{"formula": "HfZrCN", "sg": "P21/m", "xc": "PBEsol", "min. internuclear distance [Å]": 2.275}
{"formula": "ordered Zr0.4Ti0.6N", "sg": "C2/m", "xc": "PBEsol", "min. internuclear distance [Å]": 2.087}